Calculated properties

crystal & method & remark & result & experiment \\
\hline
Al on top of diamond(111) & r2SCAN with HSE06 band edges & this method failed its lab check & n-SBH 4.21 eV; p-SBH 1.09 eV & Al on C (diamond): Schottky barrier for holes 2.2 eV ((111) face, p-type, not corrected for image-force lowering, internal photoemission yield) \\
Pnma ZrGe(010) on Cmc21 Si2N2O(110) & r2SCAN+rVV10 with HSE06 band edges & this method failed a lab check: a barrier's change between two metals on one substrate & n-SBH 3.69 eV; p-SBH 2.96 eV & - \\
a-Ga$_{2}$O$_{3}$ gate dielectric on GaP & r2SCAN with hybrid band edges & a learned potential made the glass; this method failed its lab check & conduction band offset (Ga$_{2}$O$_{3}$ relative to GaP) -0.652 eV; valence band offset (barrier for holes) 3.101 eV & - \\
TiO$_{2}$(100) [P4$_{2}$/mnm] with a Ta$_{2}$Se(001) overlayer & r2SCAN+rVV10 with HSE06 band edges & this method failed a lab check: a barrier's change between two metals on one substrate & n-SBH 0.47 eV; p-SBH 2.90 eV & - \\